HfV3O8 [Immm]
functional: r2SCAN
total magnetic moment per atom: 0.25 μB per atom

InS3Y [R3c]
functional: DD-RSH-CAM
computed energy band gap: 2.84 eV

C4HfNb2Ta [P3m1]
functional: WC
remark: doubtful: it includes the strain energy of another functional's geometry
heat of formation: -0.19 eV atom⁻¹

NbZr3C4 [Pmmm]
functional: r2SCAN
electron-phonon coupling constant λ: 0.507
average distance an electron travels between collisions at 300 K: 6.886 nm